Computed values

We ran PBEsol on Ga<sub>4</sub>N<sub>6</sub>SrTh in Cm and found that its shear modulus μ is 53 GPa and its Young's modulus E is 141 GPa.

When W5Mo in Cmmm is calculated with r²SCAN+rVV10, the Young's modulus E is 410 GPa.

We ran r2SCAN on the (01-14) surface of Sc4Hf2Tc3Al3 in P-3m1 and found that its E<sub>surf</sub> is 1.87 J/m2.

When MgGaSiAs3 in Cc is calculated with r²SCAN+rVV10, the volume is 23.0 Å³/atom.

When As<sub>2</sub>Br<sub>4</sub>Hg<sub>4</sub>Zn in I-4 (wavelength: 355, thickness: 2000, diameter: 80, bias: 5, gap: HSE06, bands: semilocal) is calculated with a photodiode's simulation (drift-diffusion, with HSE06's gap and AMSET on r²SCAN's bands) (remark: without piezoelectric scattering), the photodiode 3 dB bandwidth is 2.21 GHz, the efficiency-bandwidth product is 2.21 GHz and the photocurrent density at saturation is 202.6 A/cm².

We ran PBEsol, with the gap widened to HSE06's on BeSb<sub>2</sub>Si in I-42d (carriers: holes) and found that its high-frequency dielectric constant with the band gap corrected to the HSE06 value is 12.1 and its static dielectric constant ε<sub>0</sub> with a scissor correction to the HSE06 gap is 12.5.

When RhIr4 in R-3m is calculated with time-dependent r²SCAN, the TDDFT principal electron energy-loss peak position is 33.9 eV.

When CoMoTe4 in R3m is calculated with r²SCAN+rVV10, the bulk modulus K is 48 GPa.